Compound, Space group, Method, Remark, Highest-frequency Γ mode without LO–TO splitting [cm^-1]
Li3HF2, Immm, r²SCAN, without LO-TO splitting, 994